Simulation summary

We ran rev-vdW-DF2 on adsorbed cyclo-CH(O)CHCHCHCH on the (111) surface of copper and found that its shortest bond from adsorbate O to surface Cu is 1.99 Å, its shortest bond from adsorbate C to surface Cu is 2.17 Å, its O-C bond length within the adsorbate is 1.41 Å and its longest C-C bond length within the adsorbate is 1.53 Å.
When a two-atom system of uncharged Ge and La in free space (zero of energy at infinitely separated atoms, lowest electronic state obtained) is calculated with scalar-relativistic CCSD(T) (remark: not checked against measurements; less sure, as one determinant describes the pair poorly), the interaction energy (0.8 Å apart) is 512.5 eV, the interaction energy (1.5 Å apart) is 27.37 eV and the interaction energy (1.6 Å apart) is 17.63 eV.
When CH3C(CH2)CH2_ads on ruthenium (0001) is calculated with optB88-vdW//rev-vdW-DF2 (remark: the same calculation in rev-vdW-DF2 missed its lab check), the formation energy (against CH4(g) and H2(g)) is 2.13 eV.
We ran ωB97X-D3(BJ) on the encounter complex in the gas-phase protolytic reaction of Al(CH3)2Cl with H2O2 yielding Al(CH3)2(OOH) and HCl (S = 0) and found that its Al-Cl distance (bond that the reaction breaks) is 2.18 Å, its Al-Cl Mayer bond order (bond that the reaction breaks) is 0.95, its H-O distance (bond that the reaction breaks) is 0.99 Å, its H-O Mayer bond order (bond that the reaction breaks) is 0.91, its Al-O distance (bond that the reaction forms) is 2.02 Å and its Al-O Mayer bond order (bond that the reaction forms) is 0.49.
We ran transition-state theory on HSE06-D3(BJ)//r²SCAN+rVV10 on the reaction SiH3Cl(g) → SiH2Cl* + H* (dissociative adsorption; SiH2Cl goes to the Ge atom and H to the Si atom) at the two atoms of one dimer (bare Si and bare Ge) on Si(001)-(2×1):H surface, apart from the reacting sites (lateral cell area of 2.36 nm²) (remark: r2SCAN+rVV10 missed its lab check on barriers) and found that its log10 of the rate of crossing the barrier in s⁻¹ (from the gas at 1 Torr, per free site, 400 °C) is 4.1, its log10 of the rate of crossing the barrier in s⁻¹ (from the gas at 1 Torr, per free site, 600 °C) is 3.6, its log10 of the rate of crossing the barrier in s⁻¹ (from the gas at 1 Torr, per free site, 800 °C) is 3.3, its log10 of the rate of crossing the barrier in s⁻¹ (from the gas at 1 Torr, per free site, 1000 °C) is 3.2, its log10 of the rate constant of crossing the barrier in s⁻¹ (from the adsorbed state, 400 °C) is 10.9 and its log10 of the rate constant of crossing the barrier in s⁻¹ (from the adsorbed state, 600 °C) is 11.2.
We ran PBEsol ΔSCF on r²SCAN+rVV10 geometries on an N atom (in C6H18HfN3; bonded to 2 C and Hf, and to Hf of the surface; one of 2 alike) of the adsorbed product of the step O-H* + HfCp(NMe2)3 → O-Hf(NMe2)3* + CpH on hydroxylated monoclinic HfO2(-111), with 2.3 terminal OH and 2.3 bridging OH per nm² (coverage 0.76 per nm²) (remark: not checked against measurements; the product may have lower forms) and found that its core-level N 1s binding-energy shift (relative to N bonded to 2 C and Hf in gaseous HfCp(NMe2)3) is 0.05 eV.
When the Ir(CH2CHCH2)2(CH2CHCH)* fragmentation step giving Ir(CH2CHCH2)2* + CH2CHCH* on an IrAl(110) slab with an Al/Ir mixed termination is calculated with r²SCAN+rVV10//rev-vdW-DF2 (remark: the same calculation in rev-vdW-DF2 missed its lab check), the activation barrier from the adsorbed reactant is 0.65 eV.
When the gas-phase dissociation MoCl5(SMe2)⁺ → MoCl5⁺ + Me2S is calculated with ωB97M-V//ωB97X-D3(BJ) (remark: not checked against measurements; far from the other functionals; a ground state's spin is unsure), the dissociation energy at 0 K is 1.48 eV.